Simulation summary

KEu(CO3)2 (C2/c) by hybrid DFT (HSE06) → calculated smallest direct band-gap energy E_g,dir 2.73 eV
Ag2BeSnSe4 (I-42m) by hybrid DFT (HSE06) → calculated smallest direct band-gap energy E_g,dir 0.73 eV, calculated electronic band gap E_g with SOC included 0.63 eV, calculated direct band gap with SOC 0.63 eV
DyY3N4 (Pm-3m) by hybrid DFT (HSE06) (remark: 4f levels left out) → calculated smallest direct band-gap energy E_g,dir 1.03 eV
Bi3FeO7 (P21) by hybrid DFT (HSE06) → calculated smallest direct band-gap energy E_g,dir 1.48 eV